First-principles data

At the mBEEF level, Ti5VAu2 in P-4m2 shows a ΔHf of -0.44 eV/atom.